Computed values

* ScAg₂Au (I4̄m2, No. 119): r2SCAN V/N 18.0 Å3/atom
* Au3Ge4 (C2/m): r2SCAN calculated bandgap energy 0.00 eV